DFT results

compound & system & method & remark & result \\
\hline
amorphous Ga2O3 & O atom (bonded to 3 Ga; 2.61 Å from the defect) at an O vacancy holding two H (charge +2; as one H on metal and a hydroxyl; the missing O was bonded to 3 Ga; nearest metals Ga at 1.7 Å, Ga at 2.1 Å, Ga at 2.9 Å, Ga at 3.3 Å and Ga at 3.4 Å) & LAK on r2SCAN geometries & such values missed their lab check; a learned potential made the glass & ¹⁷O quadrupolar coupling constant C_Q 5.41 MHz \\
C_O near the a-Al2O3/a-InGaZnO4 interface & 2.8 Å into the amorphous InGaZnO4 from interface 1 & HSE06 & one site in one model; shallow levels aren't counted; includes a wider rearrangement of the stack & only stable charge state within the gap of amorphous InGaZnO4 6 e \\